First-principles data

r2SCAN meta-GGA gives an O atom (neighbours Zn at 2.14 Å (which has 4 O), In at 2.28 Å (6 O), In at 2.30 Å (6 O), In at 2.33 Å (6 O), In at 2.42 Å (6 O)) in amorphous InGaZnO4 cooled from the melt at 3 K/ps (pristine, quenched model 4) (remark: not checked against measurements; a learned potential made the glass) a ΔEB(O 1s, initial state) with respect to the pristine-film O average of 0.07 eV.